Simulation summary

With rev-vdW-DF2, we obtain for the band of the bend of OH bonded to Hf and Si (one mode per cell) at the reacting site before the step O-HfCl3* + H → O-HfCl2* + HCl (earlier: HfCl4 binds at O-H and loses Cl as HCl) on SiO2(101) (α-cristobalite, 4.9 single silanols/nm²) (1.6 nm² cell) (remark: not checked against measurements) an infrared intensity (per cell, field normal to the surface) of 100 km/mol.